{"formula": "Ag2RhF8", "sg": "C2/m", "xc": "r²SCAN", "bulk modulus [GPa]": 38}
{"formula": "CaMn₂O₆", "sg": "#12", "xc": "r²SCAN+U", "electron mass (along b) [m_e]": 4.7, "electron mass (at 6° from the normal to the bc plane) [m_e]": 5.0, "electron mass (at 6° from c) [m_e]": 23}
{"formula": "Bi2CdRhO6", "sg": "R3", "xc": "HSE", "calculated least direct gap [eV]": 0.21}
{"formula": "Ca₂Cu₄GaSn₃", "sg": "#115", "case": "119Sn Mössbauer parameters", "xc": "r²SCAN", "mean isomer shift against CaSnO3 or SnO2 [mm/s]": 1.82}
{"formula": "ordered TiFe₂Ga₀.₅Al₀.₅", "sg": "#123", "xc": "r²SCAN", "electrons per atom (filled shells, Ga 4p)": 2.7, "band centre from the Fermi level (filled shells, Ga 4p) [eV]": -3.32, "electrons per atom (filled shells, Al 3p)": 2.6, "band centre from the Fermi level (filled shells, Al 3p) [eV]": -3.16}
{"formula": "Ti₅TaCo₄", "sg": "#123", "xc": "r²SCAN", "shear modulus [GPa]": 78.6, "Young's modulus [GPa]": 202, "Poisson ratio": 0.29, "density [g/cm³]": 7.68, "hydrostatic bulk modulus [GPa]": 158, "universal anisotropy index": 0.26}
{"formula": "C₁₆H₁₄N₄O₅", "sg": "#2", "xc": "HSE", "calculated least direct gap [eV]": 3.46, "calculated band gap with spin-orbit coupling [eV]": 3.41}
{"formula": "LaYTe₃", "sg": "#62", "xc": "r²SCAN shifted to the HSE06 gap + spin-orbit coupling", "refractive index at long wavelengths": 3.21, "electronic permittivity": 10.3, "refractive index at 589 nm": 3.71, "birefringence at long wavelengths": 0.055, "birefringence at 589 nm": 0.146, "onset of direct absorption at 1 per μm [eV]": 1.04}